Compound  Symmetry  Case  Theory  Electron band mass [m0]
ScInAlN3  Imm2  +0.8% uniaxial strain along [001]  AM05  0.50